Q: What does RPBE ΔSCF on r2SCAN+rVV10 geometries give for a surface Ru atom (bonded to 2 H and 9 Ru; 0.1 Å below the adsorbate-free surface's top heavy atom) beside intact adsorbed NH2 on Ru(0001) slab with H adatoms in threefold fcc sites at full monolayer coverage (adsorbed at an areal density of 0.99/nm²) (remark: at best metastable, as a reacted form is lower; a bond of the surface opens)?
A: The Ru 3d5/2 core-level binding energy (CLBE, Fermi-level reference, aligned to one measured peak) is 279.68 eV and the ruthenium 3d5/2 core-electron binding energy shift (ΔCEBE) from the same level in the substrate is -0.32 eV.